{"formula": "C2 Si1 Ti1", "sg": "P3m1, trigonal", "xc": "DFT-PBE", "remark": "doubtful", "electron effective mass m* [m₀]": 0.91}
{"formula": "Ga1 In1 Se2", "sg": "P6̄m2, hexagonal", "xc": "MACE-MPA-0+D3(BJ) (machine-learned potential)", "compression modulus [GPa]": 31}
{"formula": "bismuth oxyselenide", "sg": "I4/mmm, tetragonal", "xc": "PET-MAD-S 1.6 (machine-learned potential)", "elastic tensor component C44 [GPa]": 12.63}
{"formula": "chalcopyrite silver gallium diselenide", "xc": "DFT-PBE", "lowest zone-centre optic mode frequency (negative when imaginary) [cm^-1]": 26.57}
{"formula": "Ca2CuSbO4", "sg": "P4/mmm", "xc": "MACE-MPA-0 (machine-learned potential)", "remark": "without LO-TO splitting", "highest phonon wavenumber at q = 0 (without LO–TO splitting) [cm^-1]": 411}
{"formula": "Al2 Ga1 In3 N6", "sg": "Cm, monoclinic", "case": "-3% axial strain in the [100] direction", "xc": "PET-OMat-S (machine-learned potential)", "V/N [Å^3/atom]": 13.3}
{"formula": "Ga1 N4 Sc3", "sg": "P2₁/m, monoclinic", "xc": "DFT-PBEsol", "V/N [Å^3/atom]": 10.8}
{"formula": "Zr3Si2O10", "sg": "C2/m", "xc": "MACE-MPA-0 (machine-learned potential)", "formation energy from the elements [eV per atom]": -3.06}